PBEsol run on Pd2 Te3 (R-3m, No. 166), (11-20) face, 6.0 Å film finished: workfunction = 4.7 eV
HISS run on Al1 Ni5 (P-62m, No. 189), (10-10) face, 3.7 Å film (remark: doubtful) finished: workfunction = 4.2 eV
PBEsol run on Al2 Si1 Zr1 (I4/mmm, No. 139), (100) face, 3.8 Å film finished: workfunction = 4.4 eV
HSE06 run on Br2 I4 Rb2 Tc1 (C2/m, No. 12), (110) face, 12.3 Å film finished: workfunction = 5.7 eV